First-principles data

Within r2SCAN+rVV10, Cs$_{6}$Pb$_{5}$InBr$_{18}$ in P$\bar{1}$ is found to have a modulus of elasticity of 18 GPa.

Cs$_{4}$Li$_{4}$Cu$_{2}$Ga$_{2}$Se$_{5}$S$_{3}$ in C2 was studied in DFT-r2SCAN, where its modulus of elasticity equals 41 GPa.

NaSr$_{5}$Ca$_{2}$MnMo$_{7}$O$_{32}$ in P$\bar{4}$ was studied in r2SCAN+rVV10, where its modulus of elasticity equals 91 GPa.

Within r2SCAN+U, Cu5AuGe5BO18 in P1 is found to have a modulus of elasticity of 73 GPa.

AlNbO$_{3}$ in P$\bar{6}$2m was studied in DFT-r2SCAN, where its modulus of elasticity equals 285 GPa.

GeSi$_{14}$C$_{15}$ in Cm was studied in r2SCAN+rVV10, where its modulus of elasticity equals 462 GPa.

Zn$_{24}$Se$_{6}$S$_{17}$ in Pm was studied in DFT-r2SCAN, where its modulus of elasticity equals 86 GPa.

Within r2SCAN+rVV10, Li$_{4}$Ag$_{5}$CuCd$_{4}$In$_{10}$S$_{24}$ in P$\bar{4}$ is found to have a modulus of elasticity of 44 GPa.